We ran DD-RSH-CAM on Al-site Mg (MgAl) in alpha-AlAsO4 and found that its (0/-1) charge transition level above the VBM is 3.49 eV and its (0/-1) charge transition level below the CBM is 5.79 eV.
We ran DFT-HSE06 on a vacancy on the Y sublattice (VY) in YBO2Se in Cmc2_1 and found that its (+1/-1) charge transition level above the VBM is 1.13 eV, its (+1/-1) charge transition level below the CBM is 2.15 eV, its (-1/-3) charge transition level above the VBM is 1.45 eV and its (-1/-3) charge transition level below the CBM is 1.83 eV.
We ran r2SCAN with HSE06 band edges on a Pb-on-Na antisite defect (PbNa) in NaPbB5O9 in P2_1/c (remark: further charges may be stable) and found that its (+1/0) charge transition level above the VBM is 4.54 eV, its (+1/0) charge transition level below the CBM is 1.40 eV, its (0/-1) charge transition level above the VBM is 5.07 eV and its (0/-1) charge transition level below the CBM is 0.88 eV.
When interstitial Te in MgBe2Te3 in Cc is calculated with r2SCAN+rVV10 with HSE06 band edges, the (-1/-2) charge transition level above the VBM is 2.29 eV and the (-1/-2) charge transition level below the CBM is 0.47 eV.
We ran DD-RSH-CAM on a vacancy on the Zn sublattice (VZn) in ZnBeGe2N4 in I-4 and found that its (0/-1) charge transition level above the VBM is 1.68 eV, its (0/-1) charge transition level below the CBM is 2.69 eV, its (-1/-2) charge transition level above the VBM is 2.20 eV and its (-1/-2) charge transition level below the CBM is 2.16 eV.
When a vacancy on the N sublattice (VN) in ordered In0.75Al0.25N in Cm (Wyckoff site 2a, x = 0.43, y = 0, z = 0.1) is calculated with DFT-HSE06 (remark: further charges may be stable), the (+1/0) charge transition level above the VBM is 1.40 eV and the (+1/0) charge transition level below the CBM is 0.01 eV.
We ran r2SCAN with HSE06 band edges on a vacancy on the Pt sublattice (VPt) in PtP2O6 in Pmna (remark: further charges may be stable) and found that its (-1/-2) charge transition level above the VBM is 1.92 eV and its (-1/-2) charge transition level below the CBM is 2.47 eV.
When Mg-site Li (LiMg) in Mg2Mo3O8 in P6_3mc (Wyckoff site 2b, x = 1/3, y = 2/3, z = 0) is calculated with r2SCAN with HSE06 band edges (remark: further charges may be stable), the (0/-1) charge transition level above the VBM is 1.06 eV and the (0/-1) charge transition level below the CBM is 1.92 eV.
We ran DD-RSH-CAM on Sc on W's site in ScWN3 in R3c and found that its (+3/-3) charge transition level above the VBM is 1.28 eV and its (+3/-3) charge transition level below the CBM is 1.11 eV.
When a vacancy on the Si sublattice (VSi) in orthorhombic Sr2Si is calculated with DFT-HSE06 (remark: further charges may be stable), the (+2/+1) charge transition level above the VBM is 0.63 eV and the (+2/+1) charge transition level below the CBM is 0.19 eV.
When O-site F (FO) in CaO2 in C2/c is calculated with DD-RSH-CAM, the (+1/0) charge transition level above the VBM is 2.10 eV, the (+1/0) charge transition level below the CBM is 5.47 eV, the (0/-1) charge transition level above the VBM is 3.28 eV and the (0/-1) charge transition level below the CBM is 4.29 eV.
When F on O's site in K2Pb(SO4)2 in R-3m (site 6c at 0 0 0.33) is calculated with r2SCAN with HSE06 band edges, the (+1/-1) charge transition level above the VBM is 3.08 eV and the (+1/-1) charge transition level below the CBM is 2.99 eV.
When Nb on Hf's site in Hf3GeO8 in I-42m (site 4d at 0 0.5 0.25) is calculated with DFT-HSE06, the (+1/0) charge transition level above the VBM is 3.77 eV, the (+1/0) charge transition level below the CBM is 2.62 eV, the (0/-1) charge transition level above the VBM is 4.42 eV and the (0/-1) charge transition level below the CBM is 1.97 eV.
When Te-site Tb (TbTe) in vacancy-ordered double perovskite Cs2TeI6 is calculated with r2SCAN+rVV10 with HSE06 band edges (remark: further charges may be stable; 4f levels left out), the (0/-1) charge transition level above the VBM is 0.74 eV and the (0/-1) charge transition level below the CBM is 1.03 eV.
We ran DFT-HSE06 on a vacancy on the Sb sublattice (VSb) in GeSb2Te4 in R3m (Wyckoff site 3a, x = 0, y = 0, z = 0.57) and found that its (0/-1) charge transition level above the VBM is 0.00 eV, its (0/-1) charge transition level below the CBM is 0.40 eV, its (-1/-2) charge transition level above the VBM is 0.00 eV, its (-1/-2) charge transition level below the CBM is 0.40 eV, its (-2/-3) charge transition level above the VBM is 0.00 eV and its (-2/-3) charge transition level below the CBM is 0.40 eV.
We ran r2SCAN+rVV10 with HSE06 band edges on interstitial H (H_{i}) in Ag3TaS4 in P-43m (remark: further charges may be stable) and found that its (+1/-1) charge transition level above the VBM is 1.45 eV and its (+1/-1) charge transition level below the CBM is 1.33 eV.